Computed values

| compound | system | functional | remark | E_a (relative to an intermediate) [eV] | energy of the transition state above the separated reactants [eV] | reverse activation energy [eV] |
|---|---|---|---|---|---|---|
| α-cristobalite SiO2(101) with 4.9 single Si-OH groups per nm² | reaction O-SiH2(NEt2)* + O3 → O-SiH2(NEtCHMe-OOOH)* (oxidant's insertion; following O-H* + SiH2(NEt2)2 → O-SiH2(NEt2)* + HNEt2; the grafted Si is bonded to one O of the surface), 1.63 nm² surface cell | HSE06-D3(BJ)//r2SCAN+rVV10 | not checked against measurements; one determinant describes ozone poorly; other bonds change too | 0.29 | 0.08 | 2.26 |